Computed values

crystal	space group	method	result
Ca4PI5	C2/m, #12	GGA-PBEsol	mean radius of the first coordination shell around the iodine site 3.160 Å
CoPtCu10	C2/m, #12	r²SCAN	cell length a 7.319 Å; b 7.239 Å; cell parameter along the c axis 5.676 Å; density 10.37 g/cm^3; average nearest-neighbor distance 2.523 Å; angle between the a and c axes of the conventional cell 108.7 °